DFT results

compound & symmetry & case & theory & result \\
\hline
As2 In6 N1 P1 Sb2 & #8 & - & PET-MAD-S 1.6 (machine-learned potential) & atomic volume 27.2 A^3/atom \\
Ag1 Te2 Y1 & #113 & (100) surface, 17.3 Å film & HSE06 hybrid DFT & electron affinity (EA) 4.35 eV \\
Al2 As1 Sb1 & #115 & - & r2SCAN meta-GGA & Debye temperature (elastic) 343.3 K \\
Co3 Nb1 Ru3 Ta1 & #99 & - & GGA-PBEsol & theoretical band gap 0.00 eV \\